Computed values

| Compound | System | Method | Remark | Average F–Ge ICOHP of added F bonded to 2 Ge [eV] | Mean F-Ge bond order (ICOBI) for added F bonded to 2 Ge |
|---|---|---|---|---|---|
| clean p(2×2)-reconstructed Ge(100) surface with asymmetric (buckled) dimers after uptake of 4.7 HF/nm² | 1.28 nm² surface cell | r²SCAN+rVV10 | a rebuilt layer, which a real surface needn't reach; from a provisional projection | -3.42 | 0.31 |